Simulation summary

Compound, Space group, Case, Functional, Remark, Result
bare AlN(10-10), -, "surface Al atom (bonded to 3 N, and to C of the adsorbate; 0.1 Å above the adsorbate-free surface's top heavy atom) beside the adsorbed product of the step ZnEt2 → ZnEt* + Et*, coverage 1.08 per nm²", PBEsol ΔSCF on r2SCAN+rVV10 geometries, "its lab check passed, but had no case like this; the product may have lower forms", Al 2p3/2 chemical shift referenced to the substrate's own Al 2p3/2 line 0.00 eV
4H-SiC, "P6₃mc, #186", "defect pair of a vanadium substitutional on silicon and a chlorine substitutional on carbon, on the hexagonal site of C and the hexagonal site of Si, net spin 2 μB at charge 0 and 3 μB at charge -1, in a metastable form at charge 0", HSE06 hybrid DFT, the spin is unsure; depends on the cell's size, ΔQ in the one-dimensional configuration coordinate diagram (0/-1) 1.01 amu^½ Å; largest single-atom relaxation between charge states 0 and -1 0.14 Å